Calculated properties

With r2SCAN meta-GGA, we obtain for NaCaZn<sub>2</sub>Ge<sub>2</sub> (P-3m1) a crystallographic density D<sub>x</sub> of 4.59 g/cc, a cohesive energy (E<sub>coh</sub>) of 2.66 eV/atom and a DOS(E<sub>F</sub>) of 0.443 per eV per atom.
With r2SCAN meta-GGA, we obtain for AgP<sub>8</sub>I (P2<sub>1</sub>/m) a magnetic moment per atom of 0.00 μB/atom.